{"compound": "ZrVN2", "space_group": "P4/mmm", "method": "r²SCAN", "remark": "doubtful", "spin polarisation near the Fermi level [%]": 52.03, "largest spin moment on one atom [μB]": 1.743}